DFT results

CuAu-I-type Ga2SbAs by r2SCAN meta-GGA -> calculated band gap 0.26 eV [expt.: GaAs0.5Sb0.5 (alloy, F-43m): band gap 0.81 eV]
Pd2Ni2SiGe3 [Pm], -1.5% strain applied along the [100] axis by r2SCAN meta-GGA -> calculated band gap 0.00 eV
Al2PSb [R3m], 8 GPa by HSE06 hybrid DFT -> calculated band gap 0.76 eV
As2O5 [Fdd2], under biaxial strain of -2.4% in the (100) plane by DFT (PBEsol) -> calculated band gap 2.17 eV
PbCd2SSe2 [P-3m1], under biaxial strain of +3.6% in the (0001) plane, other dimensions fixed by GLLB-SC -> calculated band gap 0.88 eV
InGa3Te2Se2 [P3m1], +2% biaxial strain in the (0001) plane by HSE06@PBE (remark: doubtful: the gap is so narrow that the bands may be crossed or inverted) -> calculated band gap 0.05 eV
RhCuAl4 [I422] by revPBE -> calculated band gap 0.00 eV
MgSnO2 [P4mm], at 2 GPa by HSE06 hybrid DFT -> calculated band gap 1.92 eV
NbO2 [I41/amd] by RPBE -> calculated band gap 0.00 eV [expt.: NbO2 (I41/a): band gap 0.88 eV]
TiSiC2 [P3m1] by DFT (PBEsol) -> calculated band gap 0.70 eV
Zn2SeTe [P2] by GLLB-SC -> calculated band gap 0.97 eV [expt.: ZnSe0.5Te0.5 (alloy, F-43m): band gap 2.3 eV]
KAgTe [P4/nmm], +1.5% uniaxial strain along [100] by SCAN -> calculated band gap 1.13 eV